r²SCAN predicts that MgZrAl2(211) (P4/mmm) has a specific surface energy of 1.6 J/m².
r²SCAN gives a (112)-oriented surface of behierite (TaBO4) a specific surface energy of 1.1 J/m².
r²SCAN gives RhSnBr5(100) (P2_1) a specific surface energy of 0.0 J/m².
r²SCAN+rVV10 predicts that Sb2TeSe2(11-20) (R3m) has a specific surface energy of 0.5 J/m².
r²SCAN+rVV10 predicts that Y2Zr4C5F2(0001) (R-3m) has a specific surface energy of 0.3 J/m².
r²SCAN predicts that Ti3O(22-41) (P6/mmm) has a specific surface energy of 2.2 J/m².
r²SCAN gives W3Cu2SiC(331) (Fd-3m) a specific surface energy of 3.0 J/m².
r²SCAN gives Ca10(O2)(PO4)6(01-12) (P-3) a specific surface energy of 1.0 J/m².
r²SCAN gives the (01-14) surface of RbAc5P4Te2 (P-3m1) a specific surface energy of 0.5 J/m².
r²SCAN+rVV10 predicts that CF2(100) (Pnma) has a specific surface energy of 0.1 J/m².
r²SCAN gives the (201) surface of Mn9Cu2Al5 (P4/mmm) a specific surface energy of 1.8 J/m².
LDA predicts that ScGe2(130) (Cmcm) has a specific surface energy of 1.4 J/m².
r²SCAN predicts that the (100) surface of Nb2Co3Rh3 (Im-3m) has a specific surface energy of 2.6 J/m².
r²SCAN gives W2NiRu(101) (P4/mmm) (spin-paired calculation) a specific surface energy of 3.3 J/m².
r²SCAN gives the (10-12) surface of ZrCuSn (P63/mmc) a specific surface energy of 1.3 J/m².
r²SCAN+rVV10 gives Ge2TeSe(0001) (P6_3mc) a specific surface energy of 0.2 J/m².
r²SCAN+rVV10 gives PbSnP4N8(0001) (R3m) (remark: may be polar) a specific surface energy of 1.6 J/m².
r²SCAN gives the (201) surface of Mn2Ga9 (P21/c) (remark: perhaps lowered by a distortion) a specific surface energy of 0.8 J/m².
r²SCAN predicts that Y5Cu4Sb3(01-12) (P-3m1) has a specific surface energy of 0.9 J/m².
r²SCAN gives RbTl3Cr2V2Cl12(110) (Pm) (remark: may be polar) a specific surface energy of 0.2 J/m².
r²SCAN predicts that the (10-11) surface of Ca3CrN3 (P63/m) (no spin) has a specific surface energy of 1.1 J/m².
r²SCAN+rVV10 predicts that BaSn2Bi(112) (P4/mmm) (remark: perhaps lowered by a distortion) has a specific surface energy of 0.4 J/m².
r²SCAN predicts that BaSrCu2(001) (Pmmn) has a specific surface energy of 0.2 J/m².
r²SCAN+rVV10 predicts that the (11-28) surface of WMoTe4 (P-6m2) (remark: perhaps lowered by a distortion) has a specific surface energy of 0.8 J/m².
r²SCAN gives SmPd2Pb(11-21) (P6_3/mmc) a specific surface energy of 1.1 J/m².
r²SCAN predicts that Ti3VC3N(01-18) (R3m) has a specific surface energy of 1.6 J/m².
r²SCAN gives Nb15VMn15Be(10-17) (R3m) (spin-paired calculation) a specific surface energy of 3.0 J/m².
r²SCAN+rVV10 gives the (107) surface of HfTe (I41md) a specific surface energy of 1.4 J/m².
r²SCAN+rVV10 gives CuMgInTe3(11-2) (Cm) a specific surface energy of 0.5 J/m².
r²SCAN gives MgGeV2O8(001) (P-4) (remark: may be polar) a specific surface energy of 1.9 J/m².
r²SCAN+rVV10 predicts that the (0001) surface of Ba2LaCu4 (R-3m) has a specific surface energy of 0.3 J/m².
r²SCAN predicts that Cu2GeSeS2(101) (Imm2) has a specific surface energy of 0.4 J/m².